Simulation summary

NbSeBr (space group R3m) by r2SCAN meta-GGA → conduction-band density-of-states effective mass 5.3 m_0, effective conduction band density of states (300 K) 3.1e+20 cm⁻³, ΔE to next CB (same spin) 0.06 eV, absolute energy difference between the majority- and minority-spin conduction band edges 0.15 eV, effective mass of holes 7.2 m_0, DOS effective mass m*_DOS (holes) 8.6 m_0
Ni3ZnB2 (space group C2/m) by r2SCAN meta-GGA → real part ε_1 of the complex permittivity for 633 nm light 2.5, optical dielectric constant (imaginary part, 633 nm) 20
Sc2Pt2Ga3Al (space group Cm) by r2SCAN meta-GGA → second-order elastic constant C46 0.2 GPa
Sc8FeSn2 (space group Immm) by r2SCAN meta-GGA → density of states at the Fermi energy including spin-orbit interaction 0.74 per eV per atom